We ran HSE06 on Pd3Cu2In2 (R-3m) (+0.5% biaxial strain in the (0001) plane) and found that its electronic DOS in a window of about ±0.2 eV centered on the Fermi energy is 0.289 states/eV per atom, its E_strain is 0.599 meV per atom and its mean in-plane normal stress in the tension-positive convention is 1.249 GPa.

We ran r²SCAN+SOC on TiFe2Zn (P4/mmm) (remark: doubtful) and found that its electronic DOS in a window of about ±0.2 eV centered on the Fermi energy is 0.667 states/eV per atom, its largest local spin magnetic moment μ_spin is 2.379 μ_B and its largest single-atom μ_orb (magnitude) is 0.052 μ_B.

We ran r2SCAN on CaIr2Pb7 (I4/mmm) and found that its electronic DOS in a window of about ±0.2 eV centered on the Fermi energy is 0.515 states/eV per atom, its Voigt–Reuss–Hill shear modulus is 15.66 GPa, its E_Hill is 43.52 GPa, its single-crystal elastic constant C11 is 90.50 GPa, its single-crystal elastic constant C12 is 67.71 GPa and its single-crystal elastic constant C13 is 48.42 GPa.

When ZnCuLaGe2 (I-4m2) (at the lattice parameters of SrCuZnGe2) is calculated with HSE06, the electronic DOS in a window of about ±0.2 eV centered on the Fermi energy is 0.329 states/eV per atom.

When Ni2Ce3B2N3 (I4/mmm) (-1% (001) biaxial strain) is calculated with PBEsol, the electronic DOS in a window of about ±0.2 eV centered on the Fermi energy is 1.001 states/eV per atom, the E_strain is 2.712 meV per atom and the mean in-plane normal stress in the tension-positive convention is -3.883 GPa.

We ran LDA on Al4CuNb5 (P4/mmm) (+1.6% (110) biaxial strain) and found that its electronic DOS in a window of about ±0.2 eV centered on the Fermi energy is 0.586 states/eV per atom.

When Mo4W2Nb (C2/m) (at 4 GPa) is calculated with r²SCAN+rVV10, the electronic DOS in a window of about ±0.2 eV centered on the Fermi energy is 0.446 states/eV per atom.

When Lu6In2O (Fm-3m) (+2% biaxial strain in the (001) plane) is calculated with WC, the electronic DOS in a window of about ±0.2 eV centered on the Fermi energy is 0.906 states/eV per atom.